DFT results

Formula  Theory  PDOS(EF) of molybdenum 4d orbitals per eV per atom of Mo  PDOS(EF) of sulfur 3p orbitals per eV per atom of S
Chevrel phase MgMo6S8  DFT (r2SCAN)  1.02  0.32